First-principles data

ωB97M-V/C-PCM//B3LYP-D4 predicts that the aqueous cleavage of the Si-C bond of Si(OH)3-CH2SiH3 (a cluster model of SiC or SiCO) by F⁻ with NH4⁺ (3 further explicit waters, etchant at 1 mol/L, its parts already together, associative path) (remark: this method missed its lab check) has a Gibbs energy barrier at 25 °C (largest rise from the reactants or any minimum reached first) of 133.9 kJ/mol and a log10 of the Eyring rate per bond in s⁻¹ (25 °C, 1 mol/L of preassociated etchant) of -10.7. RPBE//rev-vdW-DF2 predicts that Al(CH3CH(CH2)CH3)(iPr-amd) adsorbed on Al/Co-terminated CoAl(110) (iPr-amd: N,N'-diisopropylacetamidinate) (remark: the same calculation in rev-vdW-DF2 missed its lab check) has a formation energy (against Al(s), CH4(g), NH3(g) and H2(g)) of 10.61 eV. r2SCAN-D4//ωB97X-D3(BJ) gives OH⁻ formation from BH(OH)₂ by gas-phase DEA with loss of neutral BH(OH) (remark: not checked against measurements) a thermochemical threshold energy at 0 K of 4.52 eV. LAK predicts that interstitial nitrogen in a stack of amorphous HfO₂ sandwiched between Pt(111) electrodes (0.9 Å from the terminating plane of the electrode at interface 1, density per area 9.9×10¹³ cm⁻²) (remark: one site in one model; run without spin; only its sign was checked against measurements) has a shift of the electron barrier (positive if the effective work function rises) of -0.01 eV. PBEsol on r2SCAN+rVV10 geometries gives TiO₂ in the rutile structure with Ti partially replaced by Be and Sb (1 and 2, respectively, in 8 formula units) (most stable configuration found, cell and ions fully relaxed, P1 symmetry, ideal rutile axes (a ≤ b)) (remark: this method missed its lab check; the rutile cell is partly reconstructed) an optical permittivity along a of 5.49, an optical permittivity along b of 5.58 and an optical permittivity along c of 6.15. PBEsol (partly with r2SCAN force constants) + T-matrix and Boltzmann transport predicts that Zn_{C} in 3C-SiC (charge state +4, Zn relaxed off-center, resembling an interstitial–vacancy pair, free-carrier scattering neglected) (remark: the same calculation in r2SCAN missed its lab check on dopants that give free carriers; the defect's scattering is probably a little low; may not be converged in the phonon mesh; rough, as it's largely extrapolated to long waves; from a small supercell, whose images affect the defect strongly) has a lattice thermal conductivity at 300 K (1e21 defects/cm³) of 53.6 W/(m K). RPBE ΔSCF on r2SCAN+rVV10 geometries predicts that a surface Ni atom (bonded to 4 Si, and to C of the adsorbate; 0.2 Å above the adsorbate-free surface's top heavy atom) beside reacted Cr(CO)6 (split into C5CrO5 (on Ni and Si) and CO (on Ni)) on bare NiSi(010), in the setting Pnma, whose b is the shortest axis (coverage 0.89 per nm²) (remark: its lab check passed, but had no case like this; the thin slab distorts; the surface is metastable, as it has a lower form; other products may be lower) has a core-level Ni 2p3/2 binding-energy shift (relative to the substrate's own line) of 0.01 eV. r2SCAN-D4//ωB97X-D3(BJ) predicts that the dissociation of MoHF₃ into MoF₃ and H in the gas phase (remark: not checked against measurements) has a bond dissociation energy at 0 K of 2.53 eV. DFT-r2SCAN predicts that the 9 non-hydroxyl O atoms (those within 4 Å of the defect) at interstitial H (charge -1; as a hydroxyl; nearest metals Zn at 2.6 Å, In at 2.7 Å, In at 2.7 Å, In at 2.8 Å and Zn at 3.0 Å) in amorphous In-Ga-Zn-O (In:Ga:Zn = 2:1:2) (remark: not checked against measurements; a learned potential made the glass; metals trap two of the electrons, and in HSE06 such forms are almost never as stable as charge +1; includes a lasting rearrangement of the glass; without the cell's charged background, about 0.2 eV higher per unit of positive charge) has a mean initial-state O 1s binding-energy shift (relative to the same atoms without the defect) of -0.10 eV. PBE0-D3(BJ) predicts that the gas-phase reaction [Y(iBu)3]2 → 2 Y(iBu)3 (remark: not checked against measurements) has a dissociation enthalpy at 298 K of 196.7 kJ/mol and a reaction entropy at 298 K and 1 bar of 210 J/(mol K). CCSD(T)//ωB97X-D3(BJ) predicts that the gas-phase dissociative ionization e⁻ + Ta(NMe2) → Ta + NMe2⁺ + 2 e⁻ (remark: not checked against measurements; an atom's spin-orbit lowering may be too small; a ground state's spin is unsure; the ion is taken intact, though it has a lower isomer) has a thermochemical threshold energy at 0 K of 12.50 eV. PW6B95-D3(BJ)//ωB97X-D3(BJ) gives the product complex (PC) of CH₃CH₂SH(g) + Si(O)(OSiH₃)₃(g) → CH₂CH₂SH(g) + Si(OH)(OSiH₃)₃(g) (doublet; second reactant: a molecular model of a non-bridging oxygen, which is an Si-O radical; surface modeled: silica) (remark: not checked against measurements) an enthalpy at 298 K relative to the separated reactants of -113.1 kJ/mol. r2SCAN on r2SCAN+rVV10 geometries predicts that a vacuum-separated ZrO₂ (010) slab containing 5 cation planes and constructed from the nonpolar orthorhombic structure (space group Pbcn) (indices in the a, b, c = 5.0, 5.6, 5.2 Å setting, adsorbate-free) (remark: not checked against measurements; the Pbcn crystal isn't quite a minimum; it may have no barrier to the lower form; only metastable) has a surface energy (mean of both faces) of 2.6 J/m², an energy relative to the bulk monoclinic (P21/c) phase of 969.4 meV per cation and a magnitude of the difference between its faces' vacuum levels of 0.03 eV. DFT-r2SCAN predicts that an N DB with two Si back bonds and one Ga back bond near the Si₃N₄/GaN interfaces on the polar faces (1.4 Å into the amorphous Si3N4 from interface 1, the Ga face, (0001), of GaN against Si3N4, total charge +1, reaction: N-H + H on an anion → bare N + H2) (remark: one path at one site in one model; only H's modes are counted; not checked against measurements) has a zero-point correction to the forward barrier (with hydrogen) of -0.262 eV, a zero-point correction to the forward barrier (with deuterium) of -0.185 eV, a zero-point correction to the reverse barrier (with hydrogen) of -0.025 eV, a zero-point correction to the reverse barrier (with deuterium) of -0.018 eV, a zero-point correction to the reaction energy (with hydrogen) of -0.237 eV and a zero-point correction to the reaction energy (with deuterium) of -0.168 eV. RPBE predicts that an S atom in an interstitial site of the asymmetric 70° (10 6̄ 4̄ 1)/(8 6̄ 2̄ 9̄) GB in hcp Ru (MLFF-screened site, rank 3 out of 76 counting from the most stable, areal solute concentration 0.99 atoms/nm²) (remark: not checked against measurements) has a segregation energy from its most stable site in bulk Ru (negative if bound) of -2.53 eV. DFT-HSE06 gives extra H atom at an interstitial site near the amorphous HfO₂/amorphous InGa₃Zn₂O₈ interface (3.8 Å from interface 2 in a-HfO₂, bonded to 1 O for q = +1 and to 3 Hf for q = -1) (remark: one site in one model; a metastable level; includes a wider rearrangement of the stack; this method missed its lab check) a transition level above valence band of amorphous InGa3Zn2O8 (0/-1) of 1.91 eV, a transition level below conduction band of amorphous InGa3Zn2O8 (0/-1) of 0.95 eV, a transition level above valence band of amorphous HfO2 (0/-1) of 1.81 eV and a transition level below conduction band of amorphous HfO2 (0/-1) of 3.74 eV. HSE06 (relaxed in HSE06) predicts that oxygen interstitial (O_i) in amorphous InGaZnO₄ (at a site where it rests at charge 0 as a peroxide ion, with O bonded to Ga at 2.05 Å, and O bonded to In at 2.15 Å, In at 2.21 Å, In at 2.65 Å) (remark: a learned potential made the glass; not checked against measurements, and a related check on crystals missed; the RPA puts such levels lower in energy; one site in one model) has a transition level below conduction band (0/-2) of 0.76 eV. HSE06 on r2SCAN geometries gives a Zn atom (bonded to 4 O; 2.99 Å from the defect) at an O vacancy (charge +2; the missing O was bonded to 1 Ga and 2 Zn; nearest metals Zn at 2.4 Å, Ga at 2.5 Å, Zn at 2.7 Å, Zn at 3.0 Å and Zn at 3.4 Å) in amorphous In-Ga-Zn-O (In:Ga:Zn = 5:1:3) (remark: such values missed their lab check; a learned potential made the glass; includes a lasting rearrangement of the glass) a quadrupole coupling C_Q of ⁶⁷Zn of 24.0 MHz. DFT-r2SCAN gives an In atom (with a share of the trapped electrons; neighbours O at 2.05, 2.15 and 2.28 Å; nearest metal In at 2.88 Å; 1.3 Å from the defect) at an O vacancy (charge 0; the missing O was bonded to 3 In; nearest metals In at 1.3 Å, In at 1.9 Å, In at 2.5 Å, In at 3.6 Å and In at 3.6 Å) in amorphous In-Ga-Zn-O (In:Ga:Zn = 10:1:1) (remark: not checked against measurements; a learned potential made the glass; includes a lasting rearrangement of the glass; with the core hole its sign may differ) an initial-state In 1s binding-energy shift (relative to its element's mean in the defect-free film) of 0.53 eV and an initial-state In 1s binding-energy shift (relative to the same atom without the defect) of 0.89 eV. optB88-vdW//r2SCAN+rVV10 predicts that the reaction C4H12NOSi* + H* → C4H13NOSi at a full inhibitor layer of bis(dimethylamino)dimethylsilane (bound by SiMe2(NMe2)2 + H* → SiC4H12N* + C2H7N; 2.0 per nm²) on OH- and NH-terminated β-Si₃N₄(0001) (6.0 OH/nm², 6.0 NH/nm²) (lateral cell area: 1.50 nm²) (remark: r2SCAN+rVV10 missed its lab check on layers' densities and losses; the products lie above the transition state; the slab has a lower form) has an activation barrier of 2.56 eV. PBE0-D3(BJ) on r2SCAN+rVV10 geometries predicts that one CH4 molecule in amorphous organosilicate dielectric (SiCOH) averaging 0.33 methyl groups per silicon atom (simulated as Si₃₀C₁₀O₅₅H₃₀) (site of lowest insertion energy in one supercell, nearest atom of the unperturbed glass 3.07 Å from its center, tightest contact H–H 2.87 Å) (remark: not checked against measurements; the glass is a bond-switching model) has a solution energy (from the free gas, negative if bound) of -0.35 eV. PBE0-D3(BJ) gives gaseous Hf(iBu)(OMe)3 a Hf-C distance (centre to ligand) of 2.235 Å, a Hf-O distance (centre to ligand) of 1.909 Å, an intrinsic atomic orbital charge on the central Hf of 1.51 e and a Bader charge on the central Hf of 2.56 e. B2GP-PLYP-D3(BJ)//ωB97X-D3(BJ) gives gaseous SnMeI3 (name: triiodo(methyl)tin) (remark: not checked against measurements) a vertical ionization energy of 9.37 eV, an adiabatic ionization energy of 8.85 eV and an adiabatic electron affinity of 2.14 eV. RPBE//r2SCAN+rVV10 predicts that the removal of one surface atom as AlF3(g) on rearranged form of amorphous Al2O3 with F, after replacing 2.7 O per nm² by 2 F each (1.11 nm² cell) (remark: not checked against measurements; an upper bound; one patch of a glass that a learned potential made) has a removal energy (at the easiest site found, with any ligands taken from the surface) of 1.50 eV.